{"compound": "tetragonal Ag2CuAlTe4", "space_group": "I-4", "method": "PBEsol", "density of states within about 0.2 eV of the Fermi level [states/eV per atom]": 0.655}